Computed values

1. cubic Li₂PtH₆ in #225: r2SCAN density 4.77 g/cm³, energy above competing phases -52 meV/atom, cohesive energy 2.96 eV/atom
2. trigonal Th₂CTeSe in #156: r2SCAN+D4 density 7.92 g/cm³
3. cubic LaThRu₂ in #221: r2SCAN+rVV10 density 10.72 g/cm³, cohesive energy 6.23 eV/atom, states at Fermi level 0.58 per eV per atom
4. trigonal Mg₃As₂: r2SCAN density 3.49 g/cm³; vs lab value: Mg3As2 (phase not stated): density = 3.15 g/cm³ (298 K)
5. monoclinic ordered Ga₀.₉₃₇₅Al₀.₀₆₂₅O₂H in #3: r2SCAN density 5.38 g/cm³, energy above competing phases 28 meV/atom, cohesive energy 4.47 eV/atom
6. B2 KCl in #221: r2SCAN+rVV10 density 2.38 g/cm³, energy above competing phases 30 meV/atom, cohesive energy 3.38 eV/atom; vs lab value: KCl (Fm-3m): cohesive energy = 154.6 kcal/mol; KCl (sylvite, Fm-3m): density = 2 g/cm³
7. tetragonal CaPr₂Ni₂ in #127: r2SCAN density 5.98 g/cm³, energy above competing phases 72 meV/atom, states at Fermi level 0.85 per eV per atom
8. rhombohedral Pm₂SnI₂ in #166: vdW-DF3-opt2 density 6.10 g/cm³, energy above competing phases -21 meV/atom, states at Fermi level 0.24 per eV per atom
9. orthorhombic KInClF₃ in #63: r2SCAN+rVV10 density 3.22 g/cm³, energy above competing phases 81 meV/atom, cohesive energy 3.86 eV/atom
10. cubic AcSb in #225: PBE density 7.40 g/cm³, cohesive energy 4.41 eV/atom, states at Fermi level 0.08 per eV per atom
11. trigonal BiAlTeO₆ in #149: r2SCAN+D4 density 6.87 g/cm³, energy above competing phases -4 meV/atom
12. orthorhombic Pb₂CdF₆ in #71: r2SCAN density 7.49 g/cm³, energy above competing phases 13 meV/atom, cohesive energy 3.85 eV/atom
13. trigonal IrCu₈ in #162: r2SCAN density 10.90 g/cm³, cohesive energy 4.21 eV/atom, states at Fermi level 0.44 per eV per atom
14. NaBaBi in P-62m: r2SCAN+rVV10 density 5.61 g/cm³, energy above competing phases -80 meV/atom, cohesive energy 2.94 eV/atom
15. RaSrO2 in P63/mmc: r2SCAN density 7.25 g/cm³, energy above competing phases 30 meV/atom, cohesive energy 4.96 eV/atom
16. alpha-Hg₂MoO₄: r2SCAN+rVV10 density 8.34 g/cm³, energy above competing phases -18 meV/atom, cohesive energy 4.10 eV/atom
17. Ni4GeSi in P-6: r2SCAN density 8.17 g/cm³, energy above competing phases 3 meV/atom, cohesive energy 4.93 eV/atom, states at Fermi level 0.26 per eV per atom
18. rhombohedral Zr₃Tl₂N₂ in #166: r2SCAN density 9.70 g/cm³, energy above competing phases 119 meV/atom, cohesive energy 5.47 eV/atom, states at Fermi level 0.60 per eV per atom
19. trigonal Co₂AlGe₂ in #164: BEEF-vdW density 6.94 g/cm³, states at Fermi level 0.33 per eV per atom
20. monoclinic RbI₇ in #14: r2SCAN+rVV10 density 4.39 g/cm³, cohesive energy 1.78 eV/atom
21. orthorhombic Ba₂AgGe in #38: r2SCAN density 5.42 g/cm³, cohesive energy 3.14 eV/atom, states at Fermi level 0.664 per eV per atom
22. cubic Ba₂AlSbO₆ in #225: r2SCAN density 6.81 g/cm³, energy above competing phases 17 meV/atom, cohesive energy 5.41 eV/atom
23. GdRh2B2C in I4/mmm: r2SCAN density 8.88 g/cm³, energy above competing phases -9 meV/atom, cohesive energy 6.47 eV/atom, states at Fermi level 0.33 per eV per atom
24. triclinic Na₄SiO₄ in #2: r2SCAN density 2.69 g/cm³, cohesive energy 4.54 eV/atom; vs lab value: density = 2.5 g/cm³